1. PbCsBr2Cl (P4/mmm): DFT-LDA (remark: doubtful: the cell and its end members may not have kept one structure) excess enthalpy over a mechanical mixture of Pm-3m CsPbBr3 and Pm-3m CsPbCl3 0.974 meV/atom
2. PbCsBrCl2 (P4/mmm): DFT-LDA (remark: doubtful: it includes the strain energy of another functional's geometry) excess enthalpy over a mechanical mixture of Pm-3m CsPbBr3 and Pm-3m CsPbCl3 2.122 meV/atom
3. Pb2Cs2Br3Cl3 (Fmmm): PET-OMAD-S+D3(BJ) (machine-learned potential) (remark: doubtful: the cell and its end members may not have kept one structure) excess enthalpy over a mechanical mixture of Pm-3m CsPbBr3 and Pm-3m CsPbCl3 1.428 meV/atom
4. Pb2Cs2BrCl5 (I4/mmm): PET-OMAD-S+D3(BJ) (machine-learned potential) (remark: doubtful: the cell and its end members may not have kept one structure) excess enthalpy over a mechanical mixture of Pm-3m CsPbBr3 and Pm-3m CsPbCl3 1.056 meV/atom